HgRbBr3 (C2/m, monoclinic)
functional: PBEsol
remark: without LO-TO splitting
highest Γ-point phonon frequency: 188 cm-1

MnGaAl2 (I4/mmm)
functional: PBEsol
remark: without LO-TO splitting
highest Γ-point phonon frequency: 391 cm-1

Ba4Mg3 (I4/mmm)
functional: PBEsol
remark: without LO-TO splitting
highest Γ-point phonon frequency: 170 cm-1

SnPd4Sc2Mg (R-3m, rhombohedral)
functional: PET-MAD-S 1.6 (machine-learned potential)
remark: without LO-TO splitting
highest Γ-point phonon frequency: 282 cm-1

Ca5Au4Ge (P4/mmm)
functional: PET-OMAD-S (machine-learned potential)
remark: without LO-TO splitting
highest Γ-point phonon frequency: 206 cm-1

CrFe2Rh3 (Cmmm)
functional: PET-OMat-S (machine-learned potential)
remark: without LO-TO splitting
highest Γ-point phonon frequency: 258 cm-1

InNi3Mg2 (P6_3/mmc, hexagonal)
functional: PBEsol
remark: without LO-TO splitting
highest Γ-point phonon frequency: 307 cm-1

Zn4Ag (I4/mmm, tetragonal)
functional: PBEsol
remark: without LO-TO splitting
highest Γ-point phonon frequency: 183 cm-1

SnCr4S8 (F-43m, cubic)
functional: PBEsol
remark: without LO-TO splitting
highest Γ-point phonon frequency: 352 cm-1

ZnAg2Sc (Cmcm, orthorhombic)
functional: PET-OMat-S (machine-learned potential)
remark: without LO-TO splitting
highest Γ-point phonon frequency: 204 cm-1

Al3AgTa2 (P6_3/mmc, hexagonal)
functional: SevenNet-0 (machine-learned potential)
remark: without LO-TO splitting
highest Γ-point phonon frequency: 510 cm-1

Ni5Ir (Cm, monoclinic)
functional: PBEsol
remark: without LO-TO splitting
highest Γ-point phonon frequency: 293 cm-1